Calculations on the gas-phase ion-pair formation e⁻ + FeCp(OH) → Fe(OH)⁺ + Cp⁻ + e⁻ with CCSD(T)//ωB97X-D3(BJ) (remark: not checked against measurements) yield a thermochemical threshold energy at 0 K of 9.66 eV.